SiC (P6$_3$mc), substitutional Si on the C site at the C-core vacancy-type Frank partial, 4H polytype, Burgers vector 1/4[0001], line along ⟨11-20⟩, fault plane (0001), lowest core structure found, one defect per 12.3 Å of line | r²SCAN (remark: not checked against measurements) | (+1/0) transition level above the bulk valence band maximum for the defect at the dislocation core: 0.88 eV | charge transition level ε(+1/0) in the bulk, relative to the VBM: 0.07 eV